The (102) surface of HfTiRu2 [P4/mmm] was studied in r2SCAN meta-GGA, where its surface energy equals 2.6 J m-2.
Experimentally, TiSi (Pnma) has a band gap of 0 eV (metallic, no gap). B27 titanium monosilicide was studied in r2SCAN+rVV10, where its computed E<sub>g</sub> equals 0.0 eV.
monoclinic Pd<sub>4</sub>AuB [C2/m, monoclinic] was studied in r2SCAN meta-GGA, where its volume per atom equals 14 Å³/atom.
a (010)-oriented orthorhombic Sr<sub>3</sub>Ni<sub>2</sub>Ga<sub>3</sub> surface [Cmcm, orthorhombic] (without spin polarization) was studied in r2SCAN meta-GGA, where its workfunction equals 2.1 eV.
the (121) PdLaO3 surface [Pnma, orthorhombic] was studied in r2SCAN meta-GGA, where its surface energy equals 1.1 J m-2.
a (100)-oriented tetragonal La<sub>2</sub>Ni<sub>4</sub>GeSb<sub>3</sub> surface [P-4m2, tetragonal] (without spin polarization) was studied in r2SCAN meta-GGA, where its surface energy equals 1.0 J m-2.
cubic Fe<sub>13</sub>Pb<sub>3</sub> [Pm-3m, cubic] was studied in r2SCAN meta-GGA, where its volumetric mass density equals 9.96 g/cc, its energy above the convex hull of competing phases equals 277 meV atom⁻¹, its E<sub>coh</sub> equals 4.04 eV per atom and its density of states at the Fermi energy equals 0.55 per eV per atom.
Within r2SCAN, harmonic, cubic Ba<sub>3</sub>Ta<sub>4</sub>O<sub>12</sub> [Im-3m, cubic] is found to have a lowest optical phonon frequency ω<sub>opt</sub>(Γ) in r2SCAN (< 0 if imaginary) of 90 cm^-1, a largest vibrational wavenumber at the Brillouin-zone centre (r2SCAN, LO shift omitted) of 733 cm^-1, a r2SCAN minimum phonon frequency ω<sub>min</sub> over cell-doubling modes (< 0 if imaginary) of 79 cm^-1, a largest-magnitude imaginary frequency in the r2SCAN phonon spectrum (shown as negative, 0 if none) of 0 cm^-1, a highest r2SCAN phonon frequency of 803 cm^-1 and a ⟨ω<sub>ph</sub>⟩ (r2SCAN) of 320 cm^-1.
monoclinic Mg<sub>2</sub>NbN<sub>3</sub> [C2/c, monoclinic] was studied in HSE06 hybrid DFT, where its magnetic moment equals 0.0 μ_B/atom.
orthorhombic Y<sub>2</sub>ScRu [Pnma, orthorhombic] was studied in r2SCAN meta-GGA, where its bulk modulus K equals 66 GPa.
orthorhombic La<sub>2</sub>ZrO<sub>5</sub> [Pnma, orthorhombic] was studied in r2SCAN meta-GGA, where its magnetic moment equals 0.0 μ_B/atom.
The (01-1) surface plane of triclinic Cu<sub>9</sub>Si<sub>2</sub>O<sub>8</sub>(NO<sub>3</sub>) [P1, triclinic] was studied in r2SCAN meta-GGA (remark: may be polar), where its surface energy equals 0.4 J m-2.
Within r2SCAN meta-GGA, chalcopyrite zinc tin phosphide [I-42d, tetragonal] is found to have a volume per atom of 23 Å³/atom.
Within r2SCAN meta-GGA, Ho at infinite dilution in monoclinic HfTi<sub>5</sub>N<sub>5</sub> [C2/m, monoclinic] is found to have a solution enthalpy ΔH<sub>sol</sub> of holmium of 0.27 eV, a Ho solution enthalpy at saturation of 1.17 eV and a V(cell with one Ho solute) − V(pristine cell) of 8.3 Å3.
monoclinic Hf<sub>2</sub>ZrC<sub>2</sub> [C2/m, monoclinic] was studied in r2SCAN meta-GGA, where its volumetric mass density equals 10.33 g/cc, its energy above the convex hull of competing phases equals 1 meV atom⁻¹, its E<sub>coh</sub> equals 7.68 eV per atom and its density of states at the Fermi energy equals 0.35 per eV per atom.
The (010) surface of AlGe [P21/c] was studied in r2SCAN meta-GGA (remark: perhaps lowered by a distortion), where its surface energy equals 0.6 J m-2.
Within PET-MAD, on structures that it relaxed and DFT didn't, the (001) surface plane of tetragonal ditungsten boride (W<sub>2</sub>B) [I4/mcm, tetragonal] (remark: on the W side of (001), C next to B and W, O to W) is found to have an activation energy for CO* dissociation (ML potential energies and geometries) of 0.34 eV, a MLIP transition-state energy for CO dissociation on MLIP-relaxed structures of -2.25 eV and a machine-learned force field (MLFF) energy of side-by-side CO dissociation products at MLFF-optimized geometries of -4.82 eV.
rhombohedral Zn<sub>7</sub>Pd(O<sub>2</sub>)<sub>8</sub> [R-3, rhombohedral] was studied in r2SCAN meta-GGA, where its volumetric mass density equals 5.76 g/cc, its energy above the convex hull of competing phases equals 265 meV atom⁻¹ and its E<sub>coh</sub> equals 3.26 eV per atom.
The (110) surface of Ta2VIr [Fm-3m] was studied in r2SCAN meta-GGA, where its surface energy equals 2.8 J m-2.
a (110)-oriented tetragonal BaLa<sub>4</sub>Ag<sub>5</sub> surface [P4/mmm, tetragonal] was studied in r2SCAN meta-GGA, where its surface energy equals 0.8 J m-2.
tetragonal Zr<sub>3</sub>Ge [I-4, tetragonal] was studied in r2SCAN meta-GGA, where its volumetric mass density equals 6.79 g/cc, its energy above the convex hull of competing phases equals 25 meV atom⁻¹, its E<sub>coh</sub> equals 5.82 eV per atom and its density of states at the Fermi energy equals 1.07 per eV per atom.
trigonal AlGeO<sub>3</sub> [P-31m, trigonal] was studied in r2SCAN+rVV10, without spin-orbit coupling, over all directions, where its conduction-band effective mass equals 0.46 m0.
Within r2SCAN+rVV10, TlHo3Te2 [Immm] (remark: 4f moments left out) is found to have a magnetic moment of 0.0 μ_B/atom.
KSbSe2 [P-1] was studied in an optimally tuned hybrid (PBE-based), where its tuned short-range Hartree–Fock exchange fraction equals 30.0 % and its ⟨r²⟩ − ⟨r⟩² of the Wannier function used for tuning equals 2.43 Å².
The (110) surface of Y12Cu5In [Immm] was studied in DFT (PBEsol), where its surface energy equals 1.2 J m-2.
monoclinic Lu<sub>2</sub>Te<sub>4</sub>O<sub>11</sub> [C2/c, monoclinic] was studied in HSE06 hybrid DFT, where its formation enthalpy equals -1.8 eV per atom.
a (100)-oriented orthorhombic Cu<sub>2</sub>SiS<sub>3</sub> surface [Imm2, orthorhombic] was studied in the study of adsorption in HSE06+D4 (starting from r2SCAN's structures), where its O adsorption energy (HSE06+D4) equals 1.44 eV.
orthorhombic NdMg<sub>2</sub>Ga<sub>4</sub> [Immm, orthorhombic] was studied in r2SCAN meta-GGA, where its modulus of rigidity (G) equals 41 GPa and its modulus of elasticity in tension equals 100 GPa.
a (001)-oriented orthorhombic SrNiAl<sub>4</sub> surface [Pmma, orthorhombic] was studied in r2SCAN meta-GGA, where its ΔE<sub>ads</sub> of undissociated NH<sub>3</sub> at the r²SCAN level equals -0.74 eV.
Within r2SCAN meta-GGA, monoclinic ordered Sc<sub>0.25</sub>In<sub>0.75</sub>N [Cm, monoclinic] is found to have a computed E<sub>g</sub> of 1.0 eV.
Zn2Si2AsP3 [C2] was studied in r2SCAN+rVV10, where its energy separation to the next conduction band at the CBM equals 0.64 eV, its minimum VB1–VB2 splitting over states near the VBM equals 0.07 eV, its minimum eigenvalue of the hole effective-mass tensor equals 0.24 m0, its hole effective mass in the heaviest direction equals 0.86 m0, its energy separation between the VBM and the opposite-spin valence band edge equals 0.00 eV and its energy separation to the next band at the valence band maximum equals 0.13 eV.
a (001)-oriented monoclinic Co<sub>6</sub>Al<sub>19</sub> surface [C2/m, monoclinic] (without spin polarization) was studied in r2SCAN meta-GGA, where its surface energy equals 1.5 J m-2.